First-principles data

Within r2SCAN+rVV10, the Ti_n cluster (n = 3) on a 4H-SiC(0001) slab with all top Si atoms singly H-terminated (lowest-energy configuration found, surface reaction allowed) (remark: it reacts with the surface, and a lower structure may well be missing) is found to have a shortest Ti-Ti bond length in the cluster of 2.58 Å, a nearest-neighbor distance to a surface H atom of 1.85 Å, a net Bader charge of the cluster of 3.71 e, a ms of the cluster (Hirshfeld, net) of 0.0 Bohr magnetons and a cluster adhesion energy referenced to the unrelaxed gas-phase cluster in its supported shape (positive means bound) of 7.59 eV.

Within PBEsol, a 6-atom Ti cluster on bare TiN(111), ending in Ti (most stable of the structures adsorbed flat) (remark: the slab's magnetism may be an artefact) is found to have a shortest Ti-Ti bond length in the cluster of 2.42 Å, a nearest-neighbor distance to a surface Ti atom of 2.56 Å, a ms of the cluster (Hirshfeld, net) of 0.0 Bohr magnetons and a cluster adhesion energy referenced to the unrelaxed gas-phase cluster in its supported shape (positive means bound) of 17.95 eV.

Ti ad-cluster of 4 atoms on Co(0001) (most stable of the structures adsorbed flat) was studied in RPBE (remark: its magnetic state differs between methods), where its shortest Ti-Ti bond length in the cluster equals 3.07 Å, its nearest-neighbor distance to a surface Co atom equals 2.18 Å, its net Bader charge of the cluster equals 3.25 e, its ms of the cluster (Hirshfeld, net) equals 3.2 Bohr magnetons and its cluster adhesion energy referenced to the unrelaxed gas-phase cluster in its supported shape (positive means bound) equals 13.90 eV.

Within r2SCAN+rVV10, Ti ad-cluster of 6 atoms on Ir(111) (most stable of the structures adsorbed flat) is found to have a shortest Ti-Ti bond length in the cluster of 2.93 Å, a nearest-neighbor distance to a surface Ir atom of 2.30 Å, a net Bader charge of the cluster of 6.15 e, a ms of the cluster (Hirshfeld, net) of 2.0 Bohr magnetons and a cluster adhesion energy referenced to the unrelaxed gas-phase cluster in its supported shape (positive means bound) of 26.93 eV.

an adsorbed titanium cluster of 3 atoms on single-layer WS2 (lowest-energy non-flat-lying structure) was studied in r2SCAN+rVV10, where its shortest Ti-Ti bond length in the cluster equals 2.41 Å, its nearest-neighbor distance to a surface S atom equals 2.28 Å, its net Bader charge of the cluster equals 1.60 e, its ms of the cluster (Hirshfeld, net) equals 3.8 Bohr magnetons and its cluster adhesion energy referenced to the unrelaxed gas-phase cluster in its supported shape (positive means bound) equals 3.12 eV.

a 5-atom cluster of titanium on an α-cristobalite SiO2(101) slab terminated with 4.9 single silanols nm⁻² (lowest-energy non-flat-lying structure) was studied in r2SCAN+rVV10 (remark: may include a change of the surface itself), where its shortest Ti-Ti bond length in the cluster equals 2.43 Å, its nearest-neighbor distance to a surface O atom equals 2.03 Å, its net Bader charge of the cluster equals 2.47 e, its ms of the cluster (Hirshfeld, net) equals 2.0 Bohr magnetons and its cluster adhesion energy referenced to the unrelaxed gas-phase cluster in its supported shape (positive means bound) equals 4.13 eV.

Ti4 cluster adsorbed on graphene (most stable of the structures adsorbed flat) was studied in r2SCAN+rVV10, where its shortest Ti-Ti bond length in the cluster equals 2.57 Å, its nearest-neighbor distance to a surface C atom equals 2.28 Å, its net Bader charge of the cluster equals 2.68 e, its ms of the cluster (Hirshfeld, net) equals 1.4 Bohr magnetons and its cluster adhesion energy referenced to the unrelaxed gas-phase cluster in its supported shape (positive means bound) equals 4.71 eV.